DFT results

| Compound | Space group | Case | Method | Remark | CBM effective mass [m0] | experiment |
|---|---|---|---|---|---|---|
| tetragonal BaSrTi2O6 | P4/mmm, no. 123 | -1.5% (110) biaxial strain, out-of-plane dimension fixed | GLLB-SC | - | 0.73 | - |
| 4H-SiC | P63mc | +2% biaxial strain in the (11-20) plane, other dimensions held | DFT-PBEsol | - | 0.35 | unstrained SiC (4H, P63mc): electron mass = 0.36 m_e (conductivity) |
| trigonal CdZrCSe | P3m1, no. 156 | - | DFT-PBEsol | doubtful | 5.84 | - |
| rhombohedral MgZnSn2O6 | R3, no. 146 | biaxial ε∥ = +2%, (11-20) plane | DFT-PBE | - | 0.22 | - |